Computed values

gas-phase reaction SnH3(NMe2) → SnH2(NMe2) + H / PBE0-D3(BJ) / Sn-H distance to the leaving ligand in the reactant: 1.721 Å / total Wiberg-Mayer bond order to the leaving ligand: 0.90 / relaxed force constant of the bond that breaks: 207 N/m / Bader charge on the leaving ligand in the reactant: -0.36 e / electronic dissociation energy to unrelaxed fragments: 302 kJ/mol
gas-phase reaction SnH2(NMe2)2 → SnH(NMe2)2 + H / PBE0-D3(BJ) / Sn-H distance to the leaving ligand in the reactant: 1.718 Å / total Wiberg-Mayer bond order to the leaving ligand: 0.89 / relaxed force constant of the bond that breaks: 210 N/m / Bader charge on the leaving ligand in the reactant: -0.36 e / electronic dissociation energy to unrelaxed fragments: 304 kJ/mol
gas-phase reaction SnH2Cl2 → SnHCl2 + H / PBE0-D3(BJ) / Sn-H distance to the leaving ligand in the reactant: 1.697 Å / total Wiberg-Mayer bond order to the leaving ligand: 0.90 / relaxed force constant of the bond that breaks: 231 N/m / Bader charge on the leaving ligand in the reactant: -0.29 e / electronic dissociation energy to unrelaxed fragments: 303 kJ/mol
the gas-phase reaction SnH3(SiH3) → SnH2(SiH3) + H / PBE0-D3(BJ) / Sn-H distance to the leaving ligand in the reactant: 1.709 Å / total Wiberg-Mayer bond order to the leaving ligand: 0.96 / relaxed force constant of the bond that breaks: 217 N/m / Bader charge on the leaving ligand in the reactant: -0.34 e / electronic dissociation energy to unrelaxed fragments: 313 kJ/mol
the gas-phase reaction SnH3(NH2) → SnH2(NH2) + H / PBE0-D3(BJ) / Sn-H distance to the leaving ligand in the reactant: 1.718 Å / total Wiberg-Mayer bond order to the leaving ligand: 0.90 / relaxed force constant of the bond that breaks: 211 N/m / Bader charge on the leaving ligand in the reactant: -0.36 e / electronic dissociation energy to unrelaxed fragments: 307 kJ/mol
gas-phase reaction SnH2I2 → SnHI2 + H / PBE0-D3(BJ) / Sn-H distance to the leaving ligand in the reactant: 1.702 Å / total Wiberg-Mayer bond order to the leaving ligand: 0.90 / relaxed force constant of the bond that breaks: 224 N/m / Bader charge on the leaving ligand in the reactant: -0.30 e / electronic dissociation energy to unrelaxed fragments: 290 kJ/mol
gas-phase reaction SnH3Me → SnH2Me + H / PBE0-D3(BJ) / Sn-H distance to the leaving ligand in the reactant: 1.711 Å / total Wiberg-Mayer bond order to the leaving ligand: 0.95 / relaxed force constant of the bond that breaks: 217 N/m / Bader charge on the leaving ligand in the reactant: -0.36 e / electronic dissociation energy to unrelaxed fragments: 323 kJ/mol